Calculated properties

Calculations on a C atom (bonded to O and 2 C, and to Ir of the surface; C-O 1.41 Å, C-C 1.44 to 1.50 Å, C-surface Ir 2.17 Å) of intact adsorbed acetylacetone (enol) on bare Ir(111) (coverage 0.98 per nm²) with PBEsol ΔSCF on r2SCAN+rVV10 geometries (remark: not checked against measurements) yield a core-level C 1s binding-energy shift (relative to C bonded to O and 2 C in gaseous Hacac, 1.31, 1.38 and 1.49 Å from its heavy neighbours, after adding the adsorbate-free surface's work function) of -1.33 eV.

Calculations on Ge dopant on the Al sublattice at the (10-10)-plane 180° domain wall in wurtzite AlN (zigzag IDB* wall, defect charge q = +1, A_wall = 185 Å² per defect, flat-wall switching path) with r2SCAN+rVV10 (remark: not checked against measurements) yield a domain-wall motion barrier without the defect, for the same wall area of 6.034 eV.

With rev-vdW-DF2, we obtain for solid C10H24Cl2N6Si (SMILES CN(C)C(=N[Si](Cl)(Cl)N=C(N(C)C)N(C)C)N(C)C) (hypothetical molecular crystal isostructural with its germanium counterpart, space group P21/c, 4 formula units per primitive cell) an average length of the Si–Cl bonds of 2.128 angstrom, an average length of the Si–N bonds of 1.665 angstrom, an intermolecular d_min(N···H) of 2.48 angstrom, an intermolecular d_min(Cl···H) of 2.71 angstrom and an intermolecular d_min(Si···H) of 3.16 angstrom.

Calculations on SiH4 adsorbed on Si-terminated tetragonal WSi2(112) with r2SCAN+rVV10//rev-vdW-DF2 (remark: the same calculation in rev-vdW-DF2 missed its lab check on binding energies) yield an adsorption free energy in the harmonic approximation at 200 °C and 10 Pa of 0.69 eV, an adsorption free energy in the harmonic approximation at 300 °C and 10 Pa of 0.86 eV and an adsorption free energy in the harmonic approximation at 400 °C and 10 Pa of 1.04 eV.

With rev-vdW-DF2, we obtain for the H-transfer step from adsorbed CH3CH to the Ru(0001) surface, CH3CH* → CH3C* + H* (remark: not checked against measurements) a reaction energy E_rxn, non-interacting separate adsorbates of -0.73 eV.

Calculations on an adsorbed manganese cluster of 4 atoms on clean AlN(10-10) (most stable configuration found, no reaction with the surface) with HSE06+D3(BJ)//r2SCAN+rVV10 (remark: the same calculation in r2SCAN+rVV10 missed its lab check; its magnetic state differs between methods; the flat form isn't level) yield an average adatom–adatom binding energy per atom of the cluster, isolated-adatom reference (positive = attractive) of 0.25 eV, an average binding energy per atom of the supported cluster, free-atom reference (positive = bound) of 2.33 eV and a dissociation energy into adsorbed 2-atom and 2-atom clusters of 0.24 eV.

Calculations on [TaOCl(OH)3(H2O)]⁻(aq) + Cl⁻(aq) + H⁺(aq) ⇌ [TaCl2(OH)4]⁻(aq) + H2O with ωB97M-V/SMD//B3LYP-D4 with 12 explicit outer waters plus a DLPNO-CCSD(T) correction found without them (remark: not checked against measurements, and ωB97M-V/SMD's mean absolute error on binding constants is 1.8 log units) yield a log_10 K (25 °C) of -3.8.

With HSE06 on r2SCAN+rVV10 geometries, we obtain for tetragonal (P42/nmc) HfO2 with Mg on 3.12% of the cation sites and compensating vacancies on 1.56% of the O sites (clamped to the polar phase's (001) plane at -1% biaxial strain, in its own lowest orientation, one quasi-random Hf31MgO63 cell) (remark: not checked against measurements; the tetragonal cell is distorted, and is tetragonal only on average) a theoretical band-gap energy (counting any defect levels) of 6.00 eV.

With DFT (PBEsol), we obtain for the band of the antisymmetric deformation of CH3 bonded to Si (4 modes per cell) at the reacting site after the step N-H* + SiMe2(NMe2)2 → N-SiMe2(NMe2)* + HNMe2 on β-Si3N4(0001) surface terminated with 6.0 NH2 and 6.0 NH per nm² (in-plane cell area of 1.5 nm²) (remark: not checked against measurements; the product may have lower forms; rough, from few k-points) a per-cell infrared absorption intensity summed over x and y in the surface plane of 8.2 km/mol.

Calculations on the fcc Ir(111) / D513 Ni2Al3(11-20) junction (written bottom/top, 11:2 surface unit cells matched, mismatch strain up to 2.6%, each crystal twisted by 2° from the previous one (close-packed rows)) with PBEsol+SOC + Landauer transport (remark: the same calculation in r2SCAN missed its lab check on sharp joins of pure metals; an idealized interface) yield a resistance-area product of 1.44 fΩ m², an average reflection probability R for electrons incident from the lower Ir side of 79.0 %, a mean backscattering probability for electrons from the upper Ni2Al3 of 33.0 % and a Landauer conductance divided by cross-sectional area of 0.3892 ×10¹⁵ S/m².

Calculations on O3 adsorbed on GaN(0001), with NH2 on three in four of the top Ga atoms and NH3 on the rest (coverage 0.95 per nm², intact) with RPBE-D3//r2SCAN+rVV10 (remark: not checked against measurements; the slab has an unscreened polarization field; at best metastable, as a reacted form is lower in r2SCAN+rVV10) yield an E_ads (negative for stable adsorption) of -0.41 eV.

Calculations on the gas-phase reaction PH2(iBu) → PH + isobutane with transition-state theory on r2SCAN-D4//PBE0-D3(BJ) (remark: not checked against measurements; the program warned about an electronic state; the products need a change of spin) yield a base-10 logarithm of the high-pressure limiting rate constant (in s⁻¹) at 200 °C of -14.4, a base-10 logarithm of the high-pressure limiting rate constant (in s⁻¹) at 300 °C of -9.5 and a base-10 logarithm of the high-pressure limiting rate constant (in s⁻¹) at 400 °C of -6.1.

Calculations on the gas-phase dissociative ionization e⁻ + BMe(NH2)2 → B(NH2)2⁺ + CH3 + 2 e⁻ with r2SCAN-D4//ωB97X-D3(BJ) (remark: not checked against measurements) yield an Eth (thermochemical, 0 K) of 10.06 eV.

Calculations on the gas-phase dissociative electron attachment e⁻ + ZrEtCl2 → ZrEtCl + Cl⁻ with B2GP-PLYP-D3(BJ)//ωB97X-D3(BJ) (remark: not checked against measurements; a ground state's spin is unsure) yield an Eth (thermochemical, 0 K) of 1.91 eV.

With r2SCAN molecular dynamics, we obtain for the recoil ejection of Ge from the surface of bare Ge(100), with buckled dimers (p(2×2)) (kick along the outward normal to the Ge atom, which has 3 Ge-Ge bonds to the surface and is outermost, 1.28 nm² cell at 0 K) (remark: not checked against measurements) an outward kinetic energy of escaped germanium (estimated, 6.674 eV recoil) of 0.32 eV, an outward kinetic energy of escaped germanium (estimated, 6.944 eV recoil) of 0.78 eV and an outward kinetic energy of escaped germanium (estimated, 7.516 eV recoil) of 1.56 eV.

With DD-r2SCAN, we obtain for the C_i defect in cubic diamond (carbon) (minimum-energy configuration at every charge state) (remark: the spin is unsure) a (0/1+) donor level above the valence band of 1.03 eV, a pressure coefficient of the (+1/0) charge transition level with respect to the valence band edge of 1 meV/GPa and a pressure coefficient of the (+1/0) transition level relative to the conduction band, as depth below the CBM of 4 meV/GPa.